Computed values

Task: estimate the r2SCAN meta-GGA result for the (100) surface plane of BiVO$_{4}$ [C2, No. 5] (9.5 Å film).
Answer: valence band maximum below the vacuum level 7.62 eV

Task: estimate the HSE06 hybrid DFT result for ScHf$_{4}$Rh$_{5}$ [P4/mmm, No. 123].
Answer: calculated band gap E$_{g}$ 0.00 eV

Task: estimate the AM05 result for the (001) surface plane of Sr$_{3}$SiO [Pnma, No. 62] (10.6 Å film).
Answer: valence band maximum below the vacuum level 0.54 eV

Task: estimate the BEEF-vdW result for the (110) surface plane of Ti$_{2}$RuAu [P4/mmm, No. 123] (8.6 Å film) (remark: doubtful: it includes the strain energy of another functional's geometry).
Answer: surface energy γ 1.68 J/m2

Task: estimate the r2SCAN meta-GGA result for the (11$\bar{2}$0) surface plane of Ru$_{3}$CuAl$_{2}$ [P$\bar{3}$m1, No. 164] (4.2 Å film).
Answer: E$_{vac}$ − E$_{F}$ 4.63 eV

Task: estimate the r2SCAN meta-GGA result for Ti$_{2}$PtSe$_{6}$ [P$\bar{3}$1m, No. 162] (remark: doubtful: the gap is so narrow that the bands may be inverted).
Answer: directionally averaged hole effective mass (harmonic mean) 0.265 mₑ

Task: estimate the DFT-LDA result for a neutral vacant Zn site in La$_{2}$Zn$_{2}$Al$_{3}$ [P2$_{1}$/m, No. 11] (28-atom cell, from the pure elements) (remark: doubtful: it includes the strain energy of another functional's geometry).
Answer: E$_{form}$ 1.50 eV

Task: estimate the DFT-LDA result for a neutral Li interstitial in Pb5SnS5Te [P3m1] (36-atom cell).
Answer: calculated electronic gap between occupied and empty levels 0.000 eV

Q: What does r2SCAN meta-GGA give for Ni substituting for Ge in LaZn2GaGe [Cmme] (1 in 6)?
A: The substitution energy E$_{sub}$ is 0.59 eV.

Q: What does HSE06 hybrid DFT give for the neutral Li interstitial in AcScTeO$_{6}$ [P312, No. 149] (27-atom cell)?
A: The calculated widest gap in the density of states around E$_{F}$ is 4.168 eV and the calculated electronic gap between occupied and empty levels is 0.000 eV.

Task: estimate the vdW-DF-C09 result for the neutral Li interstitial in InGa$_{5}$P$_{6}$ [Pm, No. 6] (24-atom cell).
Answer: calculated widest gap in the density of states around E$_{F}$ 1.316 eV and calculated electronic gap between occupied and empty levels 0.000 eV

Task: estimate the r2SCAN meta-GGA result for Ti$_{3}$SiO [Cmcm, No. 63].
Answer: cell parameter a 3.137 Å, lattice constant b 10.38 Å and unit cell dimension c 7.960 Å

Q: What does PBEsol+DMFT give for an As substitutional on Mn in L21 MnCo$_{2}$Si (1 in 8)?
A: The largest long-lived d-shell local moment in the paramagnetic state is 3.351 Bohr magnetons and the largest instantaneous d-shell magnetic moment is 3.539 Bohr magnetons.

Task: estimate the SG4 result for a Pb substitutional on Ge in Cr$_{3}$Ge [Pm$\bar{3}$n, No. 223] (1 in 8).
Answer: electronic DOS in a window of about ±0.4 eV centered on the Fermi energy 0.804 states/eV per atom

Q: What does r2SCAN meta-GGA give for a P substitutional on As in a sheet of GeAsSe (1 in 12)?
A: The valence band maximum below the vacuum level is 4.94 eV.

Q: What does r2SCAN meta-GGA give for Hf$_{6}$Zr$_{2}$N [Fm$\bar{3}$m, No. 225]?
A: The cell parameter a is 9.009 Å, the density ρ is 11.51 g/cm^3, the ⟨d$_{NN}$⟩ is 2.461 Å and the shortest interatomic contact is 2.254 Å.

Task: estimate the GGA-PBEsol result for a neutral Pd-on-Hf antisite in HfPdNiAl [P6$_{3}$mc, No. 186] (32-atom cell).
Answer: electronic DOS in a window of about ±0.4 eV centered on the Fermi energy 0.565 states/eV per atom

Task: estimate the DFT-LDA result for a neutral S vacancy in CuSn2SeS3 [R-3m] (28-atom cell, from the pure elements).
Answer: E$_{form}$ 1.75 eV

Q: What does TM give for Cu substituting for Au in Mg3Au [P63cm] (1 in 6)?
A: The electronic DOS in a window of about ±0.4 eV centered on the Fermi energy is 0.316 states/eV per atom.

Task: estimate the GGA-PBEsol result for a Se substitutional on Cl in La$_{2}$CN$_{3}$Cl [Cmmm, No. 65] (1 in 4).
Answer: calculated electronic gap between occupied and empty levels 0.000 eV

Q: What does r2SCAN meta-GGA give for a neutral In-on-Ni antisite (site 2 of 2) in Ni$_{6}$InSb [P$\bar{6}$m2, No. 187] (24-atom cell)?
A: The average outward breathing displacement of the defect's nearest neighbours is 0.067 Å and the maximum atomic displacement in the host lattice is 0.205 Å.

Q: What does HSE06 hybrid DFT give for Ga$_{2}$Al$_{2}$N$_{3}$As [Cm, No. 8]?
A: The electronic DOS in a window of about ±0.4 eV centered on the Fermi energy is 0.030 states/eV per atom.

Task: estimate the GGA-PBEsol result for Sb substituting for B in wurtzite BP [P63mc] (1 in 36) (remark: doubtful).
Answer: substitution energy E$_{sub}$ 6.19 eV

Q: What does r2SCAN meta-GGA give for a neutral vacant Zn site in MgZrRhZn [F$\bar{4}$3m, No. 216] (32-atom cell, from the pure elements)?
A: The E$_{form}$ is 0.87 eV.

Q: What does SOGGA give for Ti substituting for Ta in Bi3TaO7 [C2221] (1 in 4) (remark: doubtful: it includes the strain energy of another functional's geometry)?
A: The substitution energy E$_{sub}$ is 1.27 eV.

Task: estimate the GGA-PBEsol result for a Pd substitutional on Ge (next to 3 Co and 6 Ti) in TiCoGe [P31m, No. 157] (1 in 9) (remark: doubtful: it relaxed to a cell whose proportions differ from the given one's by over 8%).
Answer: substitution energy E$_{sub}$ 1.80 eV

Task: estimate the HSE06 hybrid DFT result for a neutral Pt vacancy in RuPt4 [I4/m] (30-atom cell, Pt-rich) (remark: doubtful: it includes the strain energy of another functional's geometry).
Answer: E$_{form}$ 1.28 eV

Q: What does GGA-PBEsol give for a Fe substitutional on Co (9-fold site) in Co$_{5}$Sn$_{7}$ [I4mm, No. 107] (1 in 15)?
A: The substitution energy E$_{sub}$ is 0.43 eV.

Task: estimate the HSE06 hybrid DFT result for BeCu$_{2}$GeSe$_{4}$ [Amm2, No. 38].
Answer: electronic DOS in a window of about ±0.4 eV centered on the Fermi energy 0.092 states/eV per atom

Q: What does r2SCAN meta-GGA give for Ti$_{6}$Pt$_{7}$Al$_{16}$ [Fm$\bar{3}$m, No. 225]?
A: The E$_{f}$ is -0.89 eV per atom.

Q: What does GGA-PBEsol give for a neutral Al-on-Ga antisite (site 1 of 4) in In$_{2}$Ga$_{4}$AlAs$_{7}$ [R3m, No. 160] (56-atom cell, from the pure elements)?
A: The E$_{form}$ is -0.24 eV.

Q: What does rVV10 give for Ti2NbMoSe8 [P1]?
A: The cell parameter a is 3.484 Å, the lattice constant b is 6.037 Å and the unit cell dimension c is 13.27 Å.